We ran LDA on Ti$_{6}$SnPb (Amm2) (remark: doubtful: it includes the strain energy of another functional's geometry) and found that its energy relative to the composition-weighted average of Ti$_{3}$Sn and Ti$_{3}$Pb in their Cmcm forms is 1.517 meV/atom.